Simulation summary

crystal; space group; system; experimental value; theory; result
CsCl-type IrAl; -; -; density 13.709 g/cm³ (X-ray); DFT-r2SCAN; "volumetric mass density 13.58 g/cc; energy relative to competing phases -130 meV atom⁻¹; cohesive energy (E_coh) 6.39 eV/atom; density of states at the Fermi energy 0.18 per eV per atom"
Hg3(BF4)2F4; P-1; -; -; HSE06+D3; mean atomic volume 15 Å^3/atom
alpha-As2Te3; C2/m, No. 12; -; formation enthalpy -9 kcal/mol (298 K); r2SCAN+D4; E_f 0.0 eV/atom
CsIrGa4Sb2; P4/mmm, No. 123; -; -; DFT-r2SCAN; bulk modulus B_0 36 GPa
Hg8Cd7PdO16; P21/c; (10-2) surface; -; DFT-r2SCAN; surface energy σ 0.5 J/m^2
TlPa3O8; R-3m, No. 166; -; -; DFT-PBEsol; E_f -3.2 eV/atom
CaNiSi2; Cmcm; (111) surface, no spin; -; DFT-r2SCAN; work function 4.1 eV
BeB6C; C2/m, No. 12; -; -; DFT-r2SCAN; "volumetric mass density 2.53 g/cc; energy relative to competing phases -39 meV atom⁻¹; cohesive energy (E_coh) 6.26 eV/atom"